In₂O₃ in the amorphous phase, In atom (bonded to 5 O; 3.33 Å from the defect) at interstitial H (charge -1; as H on metal; nearest metals In at 1.8 Å, In at 1.9 Å, In at 3.2 Å, In at 3.3 Å and In at 3.4 Å) | LAK on r2SCAN geometries (remark: such values missed their lab check, which had only other elements; a learned potential made the glass; usually not the lowest form at this charge; includes a lasting rearrangement of the glass; the sign means little, as η is near 1) | C_Q(¹¹⁵In): 88 MHz
non-crystalline In-Zn oxide of metal composition In:Zn = 1:3, In atom (bonded to 5 O and 1 H; to 5 O without the defect; 1.87 Å from the defect) at interstitial H (charge -1; as H on metal; nearest metals Zn at 1.7 Å, In at 1.9 Å, Zn at 2.6 Å, Zn at 2.8 Å and Zn at 3.2 Å) | r²SCAN (remark: such values missed their lab check, which had only other elements; a learned potential made the glass; usually not the lowest form at this charge) | C_Q(¹¹⁵In): 202 MHz | EFG asymmetry parameter η: 0.54
low-density amorphous InGaZnO₄ (4.75 g/cm³), In atom (bonded to 5 O; 3.90 Å from the defect) at interstitial H (charge +1; as a hydroxyl; nearest metals Zn at 2.4 Å, In at 2.5 Å, Zn at 2.6 Å, Ga at 3.3 Å and Ga at 3.7 Å) | r²SCAN (remark: such values missed their lab check, which had only other elements; a learned potential made the glass) | C_Q(¹¹⁵In): 385 MHz | EFG asymmetry parameter η: 0.31
non-crystalline In–Ga–Zn oxide with [In]:[Ga]:[Zn] = 10:1:1, In atom (bonded to 6 O; 3.73 Å from the defect) at an O vacancy holding one H (charge +1; as H on metal; the missing O was bonded to 4 In; nearest metals In at 2.1 Å, In at 2.2 Å, In at 2.3 Å, In at 2.6 Å and In at 3.5 Å) | HSE06 on r2SCAN geometries (remark: such values missed their lab check, which had only other elements; a learned potential made the glass) | C_Q(¹¹⁵In): 163 MHz
non-crystalline In–Ga–Zn oxide with [In]:[Ga]:[Zn] = 1:1:2, In atom (with a share of the trapped electrons; neighbours O at 2.13, 2.18, 2.22 and 2.25 Å; nearest metal Ga at 2.86 Å; 1.76 Å from the defect) at an O vacancy (charge 0; the missing O was bonded to 1 In, 1 Ga and 1 Zn; nearest metals Ga at 1.4 Å, In at 1.8 Å, Zn at 2.4 Å, Zn at 3.2 Å and Zn at 3.3 Å) | HSE06 on r2SCAN geometries (remark: such values missed their lab check, which had only other elements; a learned potential made the glass) | C_Q(¹¹⁵In): 355 MHz | EFG asymmetry parameter η: 0.20
non-crystalline In–Ga–Zn oxide with [In]:[Ga]:[Zn] = 2:2:1, In atom (bonded to 6 O at 2.12 to 2.33 Å), non-defective cell, melt-quench realization 8 | r2SCAN with semicore states (remark: such values missed their lab check, which had only other elements; a learned potential made the glass; the sign means little, as η is near 1) | C_Q(¹¹⁵In): 175 MHz
non-crystalline In-Ga oxide of metal composition In:Ga = 1:1, In atom (bonded to 6 O; 2.91 Å from the defect) at an O vacancy holding two H (charge +2; as one H on metal and a hydroxyl; the missing O was bonded to 1 In and 2 Ga; nearest metals Ga at 1.8 Å, Ga at 1.9 Å, In at 2.4 Å, Ga at 3.4 Å and In at 3.8 Å) | HSE06 on r2SCAN geometries (remark: such values missed their lab check, which had only other elements; a learned potential made the glass) | C_Q(¹¹⁵In): 183 MHz
amorphous In-Ga-Zn oxide (In:Ga:Zn = 1:2:1), In atom (bonded to 5 O; 3.94 Å from the defect) at an O vacancy (charge 0; the missing O was bonded to 1 In and 2 Ga; nearest metals In at 1.6 Å, Ga at 1.7 Å, Ga at 2.1 Å, Ga at 3.5 Å and Ga at 3.7 Å) | r²SCAN (remark: such values missed their lab check, which had only other elements; a learned potential made the glass; the sign means little, as η is near 1) | C_Q(¹¹⁵In): -278 MHz | EFG asymmetry parameter η: 0.99
non-crystalline In–Ga–Zn oxide with [In]:[Ga]:[Zn] = 4:2:3, In atom (bonded to 6 O at 2.14 to 2.37 Å), non-defective cell, melt-quench realization 1 | HSE06 on r2SCAN geometries (remark: such values missed their lab check, which had only other elements; a learned potential made the glass) | C_Q(¹¹⁵In): 184 MHz
amorphous In-Zn oxide (In:Zn = 5:1), In atom (neighbours O at 2.07, 2.12, 2.12 and 2.28 Å; H at 1.98 and 2.10 Å; nearest metal Zn at 3.14 Å; 1.98 Å from the defect) at an O vacancy holding two H (charge 0; as two H on metals; the missing O was bonded to 3 In; nearest metals In at 2.0 Å, In at 2.1 Å, In at 2.3 Å, In at 2.8 Å and In at 3.3 Å) | HSE06 on r2SCAN geometries (remark: such values missed their lab check, which had only other elements; a learned potential made the glass) | C_Q(¹¹⁵In): 228 MHz | EFG asymmetry parameter η: 0.37
non-crystalline In–Ga–Zn oxide with [In]:[Ga]:[Zn] = 3:1:1, In atom (bonded to 6 O at 2.09 to 2.57 Å), non-defective cell, melt-quench realization 3 | r²SCAN (remark: such values missed their lab check, which had only other elements; a learned potential made the glass) | C_Q(¹¹⁵In): 99 MHz | EFG asymmetry parameter η: 0.84
amorphous In-Zn oxide (In:Zn = 1:1), In atom (bonded to 6 O; 3.77 Å from the defect) at interstitial H (charge -1; as H on metal; nearest metals Zn at 1.7 Å, In at 1.8 Å, In at 3.1 Å, Zn at 3.1 Å and In at 3.3 Å) | HSE06 on r2SCAN geometries (remark: such values missed their lab check, which had only other elements; a learned potential made the glass; usually not the lowest form at this charge; includes a lasting rearrangement of the glass) | C_Q(¹¹⁵In): 142 MHz
non-crystalline In–Ga–Zn oxide with [In]:[Ga]:[Zn] = 4:1:1, In atom (bonded to 6 O at 2.07 to 2.30 Å), non-defective cell, melt-quench realization 4 | r²SCAN (remark: such values missed their lab check, which had only other elements; a learned potential made the glass) | C_Q(¹¹⁵In): 159 MHz | EFG asymmetry parameter η: 0.74
non-crystalline In–Ga–Zn oxide with [In]:[Ga]:[Zn] = 2:3:1, In atom (bonded to 6 O; 3.54 Å from the defect) at an O vacancy (charge +2; the missing O was bonded to 2 In, 1 Ga and 1 Zn; nearest metals Ga at 1.7 Å, Zn at 2.1 Å, In at 2.4 Å, In at 2.5 Å and In at 3.5 Å) | LAK on r2SCAN geometries (remark: such values missed their lab check, which had only other elements; a learned potential made the glass; includes a lasting rearrangement of the glass) | C_Q(¹¹⁵In): -117 MHz